SrAuZn [Imma, No. 74]
functional: HSE
remark: doubtful: it includes the strain energy of another functional's geometry
formation energy: -0.40 eV/atom

Ba4SnSiO8 [Pm]
functional: optB86b-vdW
remark: doubtful: it includes the strain energy of another functional's geometry
formation energy: -2.77 eV/atom

BaRuN [P42/mmc, No. 131]
functional: MS-B86bl
remark: doubtful: it includes the strain energy of another functional's geometry
formation energy: -0.08 eV/atom

stannite Cu2CdGeSe4
functional: LDA
remark: doubtful: it includes the strain energy of another functional's geometry
formation energy: -0.19 eV/atom

BeSiBiSb [Cc, No. 9]
functional: r²SCAN+SOC
formation energy: 0.18 eV/atom

ordered PtS1.75Te0.25 [R3m, No. 160]
functional: optB88-vdW
remark: doubtful: it includes the strain energy of another functional's geometry
formation energy: -0.44 eV/atom

ordered SrCaMg0.5Cd0.5AsSb [Cm, No. 8]
functional: LDA
remark: doubtful: it includes the strain energy of another functional's geometry
formation energy: -0.99 eV/atom

SnSi2Ge3 [P3m1, No. 156]
functional: GGA-PBEsol
formation energy: 0.08 eV/atom

Mg4Hg2TeS5 [P1, No. 1]
functional: r²SCAN
formation energy: -1.09 eV/atom

Hf3VC4 [Pm-3m]
functional: GGA-PBEsol
formation energy: -0.76 eV/atom

TiMnSn2O8 [Immm]
functional: HSE
remark: doubtful: it includes the strain energy of another functional's geometry
formation energy: -2.04 eV/atom

In2NiCu [P4/mmm, No. 123]
functional: rMS-RPBEl
formation energy: -0.01 eV/atom

LaPtGe [P63/mmc]
functional: MACE-MPA-0 (machine-learned potential)
formation energy: -1.09 eV/atom

VAl [Pmma, No. 51]
functional: PET-MAD-S 1.6 (machine-learned potential)
formation energy: -0.25 eV/atom

PbCd2ZnSe4 [Pm, No. 6]
functional: GGA-PBEsol
formation energy: -0.48 eV/atom

MgCu2SnS4 [P-42m, No. 111]
functional: PET-OMat-S (machine-learned potential)
formation energy: -0.61 eV/atom

Cd5ZnTe4Se2 [Cm, No. 8]
functional: GGA-PBEsol
formation energy: -0.44 eV/atom

Fr2PIBr4 [I4mm]
functional: r²SCAN
formation energy: -1.25 eV/atom

BaMg2Zn2 [C2/m, No. 12]
functional: GGA-PBEsol
formation energy: -0.12 eV/atom

ZnWN2 [P63/mmc, No. 194]
functional: RPA@r²SCAN
formation energy: -0.37 eV/atom

KSeAsS [Cc, No. 9]
functional: GGA-PBEsol
formation energy: -0.62 eV/atom

ordered Al0.5In0.5Zr2C [P-6m2, No. 187]
functional: GGA-PBEsol
formation energy: -0.75 eV/atom

Pd2AgAs [Fm-3m, No. 225]
functional: MACE-MPA-0 (machine-learned potential)
formation energy: -0.15 eV/atom

Ca4Ru [Pm-3m, No. 221]
functional: vdW-DF3-opt2
formation energy: 0.15 eV/atom

BaCaPdGa [R3m, No. 160]
functional: GGA-PBEsol
formation energy: -0.52 eV/atom

TlAlS2 [C2/c, No. 15]
functional: r²SCAN
formation energy: -1.05 eV/atom

Zn2BiSbO6 [R-3, No. 148]
functional: SCAN+rVV10
formation energy: -1.53 eV/atom

Co2GaAl [P4/mmm]
functional: HSE
remark: doubtful: it includes the strain energy of another functional's geometry
formation energy: -0.26 eV/atom

AsGaO2S [P4mm, No. 99]
functional: HSE
formation energy: -0.95 eV/atom

ordered In0.5Al0.5P0.5Sb0.5 [Pmm2, No. 25]
functional: GGA-PBEsol
formation energy: -0.20 eV/atom

Ti4AlGeN2 [P-6m2]
functional: SOGGA11
formation energy: -1.23 eV/atom

MgIn2 [C2/c]
functional: LDA
remark: doubtful: it includes the strain energy of another functional's geometry
formation energy: -0.06 eV/atom